Formula & Symmetry & Case & Functional & E_vac − E_F [eV] \\
\hline
TiVGe (001) & P4/nmm, No. 129 & 21.0-Å-thick slab & DFT (r2SCAN) & 3.32 \\